First-principles data

DFT-PBEsol gives Hf2Zr4Pt3AuNi2Al6 (Cm) (remark: doubtful: the cell and its end members may not have kept one structure) a mixing energy relative to HfZr2Pt2NiAl3 and HfZr2Au2NiAl3 in the Amm2 structure of 3.321 meV/atom.